DFT results

[r2SCAN] Sr2AlNbO6 (space group Fm-3m), +3.6% uniaxial strain along [111]: strain-induced change in total energy = 14.15 meV atom⁻¹, σ (uniaxial, tension positive) = 10.54 GPa
[r2SCAN+rVV10] niobium tin platinum telluride NbSnPtTe₆ (space group R3), (0001) plane strained biaxially by +1%: strain-induced change in total energy = 1.368 meV atom⁻¹, mean in-plane stress σ∥ (positive = tensile) = 0.803 GPa
[PBEsol] Pd4AuCuSn4 (space group Pm), +3.6% uniaxial strain along [010] (remark: doubtful): strain-induced change in total energy = 7.134 meV atom⁻¹
[PET-OMat-S (machine-learned potential)] hafnium titanium palladium phosphide Hf₂TiPd₄P₄ (space group Pm), -1.5% [001] uniaxial strain: strain-induced change in total energy = 2.091 meV atom⁻¹, σ (uniaxial, tension positive) = -2.596 GPa